When a neutral Au-on-Zn antisite defect (Au_Zn) in tetragonal ZnAgAu2 [P4/mmm] (32 atoms/cell) is calculated with r²SCAN, the average DOS within approximately ±0.4 eV of the Fermi level is 0.258 states/eV per atom.
We ran GGA-PBEsol on the (100) surface of Cu5Ge [C2/m] (11.4 Å film) and found that its average DOS within approximately ±0.2 eV of the Fermi level is 0.320 states/eV per atom.
When Mo substituting for Nb in NbRhCu4 [F-43m] (1 in 4) is calculated with r²SCAN, the average DOS within approximately ±0.4 eV of the Fermi level is 0.455 states/eV per atom.
When a sheet of PbMnBr4 [P2/m] (3 layers) is calculated with LDA+U, the largest single-site spin moment (m_max) is 4.607 Bohr magnetons.
We ran DSH on Be substituting for Zn in InGaZnO4 [R3m] (1 in 7) and found that its calculated widest DOS gap near the Fermi level EF is 4.486 eV and its calculated gap between the highest occupied and lowest unoccupied levels is 4.486 eV. In the lab, undoped InGaZnO4 (R-3m) shows a band gap of 3.5 eV (single crystal).
When a neutral Zn interstitial in Ca3ZnAl3Sn2 [P31m] (27-atom cell, from the pure elements) is calculated with LDA (remark: doubtful: it includes the strain energy of another functional's geometry), the defect formation energy is 1.11 eV.
When Cl substituting for S (site 5 of 8) in TaNb2WS8 [R3m] (1 in 24) is calculated with r²SCAN, the average DOS within approximately ±0.4 eV of the Fermi level is 0.486 states/eV per atom.
We ran rev-vdW-DF2 on tetragonal Ga2SbS4(100) surface [I4/m] (3.6 Å thick) (remark: doubtful: it includes the strain energy of another functional's geometry) and found that its surface energy σ is 0.49 J m⁻².
We ran r²SCAN on a neutral Zr self-interstitial (Zr_i) in tetragonal ZrSc6Se8 [I4/mmm] (30 atoms/cell) and found that its greatest distance moved by any host atom is 3.693 Å.
We ran r²SCAN on rhombohedral Co7Nb4Ti2 [R3m] and found that its average DOS within approximately ±0.4 eV of the Fermi level is 1.065 states/eV per atom, its spin polarization near the Fermi level is -4.99 % and its largest single-site spin moment (m_max) is 1.819 Bohr magnetons.
We ran r2SCAN+rVV10 on Mg at the Fe position (Mg_Fe) in monoclinic Fe2Cs4O5 [C2/c] (1 out of 8) (remark: not the ground state; doubtful: it includes the strain energy of another functional's geometry) and found that its substitutional energy is -1.35 eV.
We ran MACE-MPA-0 (machine-learned potential) on a neutral vacancy on the O sublattice (V_O) (4-fold site) in monoclinic PtHfSr2O6 [C2/m] (vs. pure elements, 30 atoms/cell) and found that its defect formation energy is 3.62 eV.
We ran LDA on a neutral vacancy on the Cd sublattice (V_Cd) in cubic CdMg3Se4 [P-43m] (32 atoms/cell) and found that its calculated widest DOS gap near the Fermi level EF is 1.873 eV and its calculated gap between the highest occupied and lowest unoccupied levels is 0.000 eV.
When monoclinic Sc6Ge2PTe3(010) surface [C2/m] (17.7 Å thick) is calculated with GGA-PBEsol, the average DOS within approximately ±0.2 eV of the Fermi level is 0.408 states/eV per atom.
We ran GW (G0W0 from PBEsol) on full-Heusler AuBa2Sb and found that its calculated energy gap is 0.99 eV.
When the (101) surface of Nb4GaGe [P4/mcc] (10.0 Å film) is calculated with r²SCAN, the average DOS within approximately ±0.2 eV of the Fermi level is 0.733 states/eV per atom.
When the (010) surface of Sr4SSe3 [P2/c] (8.7 Å film) is calculated with HSE06, the calculated direct gap Eg,dir is 2.782 eV.
We ran LDA on Zr at the Ca position (Zr_Ca) in tetragonal CaSrSi4 [I-4m2] (1 out of 5) (remark: doubtful: it includes the strain energy of another functional's geometry) and found that its substitutional energy is 0.74 eV.
We ran LDA on trigonal TiHf2Se3Te3 [P3m1] (remark: doubtful) and found that its average DOS within approximately ±0.4 eV of the Fermi level is 0.303 states/eV per atom.
We ran GGA-PBEsol on rhombohedral Zn2Cd3S2Te3 [R3m] and found that its E_form is -0.44 eV atom⁻¹.
We ran GGA-PBEsol on ZrPdGe [Pnma] and found that its V/N is 16.7 Å3/atom.
When Zr2AlN [P63/mmc] is calculated with GGA-PBEsol, the V/N is 16.1 Å3/atom.
We ran GGA-PBEsol on monoclinic Al7Ti3(110) surface [C2/m] (3.7 Å thick) and found that its average DOS within approximately ±0.2 eV of the Fermi level is 0.836 states/eV per atom.
When MgZn2P2 [P-3m1] is calculated with GGA-PBEsol, the Debye characteristic temperature from elastic data is 409.6 K.